First-principles data

Compound, Symmetry, Case, Functional, Remark, Migration barrier [eV]
hexagonal Ru, P63/mmc, "impurity-diffusion jump of one tungsten atom into a neighboring ruthenium vacancy, 2.64 Å jump with fractional vector 0.33, 0.67, 0.5", DFT-r2SCAN, not checked against measurements, 1.85
Al2Ca, Fd-3m, "jump of one host Ca atom into a neighboring Ca vacancy, 3.46 Å jump with fractional vector 0.25, 0.25, 0.25", RPBE, not checked against measurements, 0.58
monoclinic Al8Mo3, C2/m, "migration of a lattice Al atom into a neighboring V_Al site, 2.71 Å jump with fractional vector 0.26, 0, -0.08, from the 4i Al site whose nearest neighbor is Al at 2.68 Å to an equivalent one, cell with β = 101°", DFT-PBEsol, not checked against measurements, 0.43
Ni2Si, Pnma, "jump of one host Ni atom into a neighboring Ni vacancy, 2.54 Å jump with fractional vector -0.5, 0, -0.09, from the 4c Ni site whose nearest neighbor is Si at 2.32 Å to an equivalent one", DFT-PBEsol, not checked against measurements, 1.33